the CCHCHCHC adsorbate on Ir(111) was studied in rev-vdW-DF2, where its shortest bond from adsorbate C to surface Ir equals 1.99 Å, its longest C-C bond length within the adsorbate equals 1.42 Å and its C-H bond length within the adsorbate equals 1.09 Å.
Al/Ir-terminated IrAl(110) with adsorbed cyclo-CCCHCHCCCHCH was studied in rev-vdW-DF2, where its shortest bond from adsorbate C to surface Ir equals 2.08 Å, its shortest bond from adsorbate C to surface Al equals 2.26 Å and its longest C-C bond length within the adsorbate equals 1.50 Å.